Calculated properties

Calculations on CH3NH2 adsorbed on Ir(111) with rev-vdW-DF2 (remark: this method missed its lab check on binding energies) yield an adsorption Gibbs free energy ΔG_ads(T, p) at T = 200 °C and p = 10 Pa, harmonic approximation of -0.23 eV, an adsorption Gibbs free energy ΔG_ads(T, p) at T = 300 °C and p = 10 Pa, harmonic approximation of 0.02 eV and an adsorption Gibbs free energy ΔG_ads(T, p) at T = 400 °C and p = 10 Pa, harmonic approximation of 0.27 eV.